First-principles data

| formula | symmetry | system | functional | remark | result |
|---|---|---|---|---|---|
| Ag4InBi | F-43m | neutral Bi-on-Ag antisite, simulation box of 24 atoms | GGA-PBEsol | - | computed energy gap between occupied and unoccupied states 0.000 eV |
| Ag2HgSiS2Se2 | Fmm2 | Te substituting for S, 1 in 8 | LDA | - | computed energy gap between occupied and unoccupied states 0.086 eV |
| NbMo2Se6 | - | 2D sheet | HISS | - | computed energy gap between occupied and unoccupied states 0.808 eV; maximum local spin moment 0.624 Bohr magnetons |
| Ba2OsHO6 | Cm | neutral missing O atom (site 5 of 5), simulation box of 30 atoms | HSE | not the ground state | computed energy gap between occupied and unoccupied states 0.388 eV; net spin magnetization integrated over the cell 5 Bohr magnetons; maximum local spin moment 0.962 Bohr magnetons |
| Th2S3-type Ti2O3 | - | Hf incorporated on the Ti sublattice (site 2 of 2), dopant: Hf, 12.5% | HSE | doubtful | computed energy gap between occupied and unoccupied states 0.801 eV |
| CaWO4 | C2/c | neutral missing O atom, simulation box of 24 atoms | GW (G0W0@r²SCAN) | - | computed energy gap between occupied and unoccupied states 3.485 eV |
| SnGe15 | Cm | - | r²SCAN | - | computed energy gap between occupied and unoccupied states 0.000 eV |
| ZrTi4S10 | P-3m1 | As incorporated on the S sublattice (site 3 of 5), 1/30 substitution | r²SCAN+D3(BJ) | - | computed energy gap between occupied and unoccupied states 0.000 eV |
| SrTiSi2O7 | Cmcm | Sb substituting for Si, 1 in 8 | WC | - | computed energy gap between occupied and unoccupied states 0.576 eV |
| Si2GeSn | I2_12_12_1 | neutral missing Ge atom, simulation box of 32 atoms | HSE | - | computed energy gap between occupied and unoccupied states 0.000 eV |
| Si8CGe7 | Pmm2 | Bi substituting for Si (site 4 of 6), 1 in 16 | r²SCAN | - | computed energy gap between occupied and unoccupied states 0.000 eV |
| rhombohedral graphite (C) | R-3m | substitutional Ge atom, 1/64 substitution | LDA | - | computed energy gap between occupied and unoccupied states 0.028 eV |